Computed values

NaLaAl4Si4 [P-3m1], gap: HSE06, wavelength: 365, period: 100, width: 30, height: 150; PBEsol, with independent particles; film's refractive index n at 365 nm 3.56; film's extinction coefficient k at 365 nm 3.55
CuAlSi2As4 [I-4], gap: G0W0, wavelength: 365, period: 100, width: 30, height: 150; r²SCAN with the gap of G0W0@r²SCAN, with independent particles; film's refractive index n at 365 nm 3.77; film's extinction coefficient k at 365 nm 1.85